At the rev-vdW-DF2 level, a (010)-oriented orthorhombic Sn₂CuAu surface (Pnnm) (3.6 Å film) shows a density of states within about 0.2 eV of the Fermi energy of 0.535 states/eV per atom.

According to DFT (PBEsol), trigonal FeCl₃ (ferric chloride) (P312) has a total magnetic moment per atom of 1.25 Bohr magnetons per atom.